DFT results

Li2BaSnS4 [I-42m] was studied in DFT-r2SCAN, where its ΔE_f equals -1.46 eV per atom. Within DFT-HSE06, Ag2CaSe4Si [#23] is found to have a ΔE_f of -0.80 eV per atom. Within DFT-r2SCAN, Ge2NiPt [#11] is found to have a ΔE_f of -0.38 eV per atom. AuBiK2 [#63] was studied in r2SCAN+rVV10, where its ΔE_f equals -0.49 eV per atom.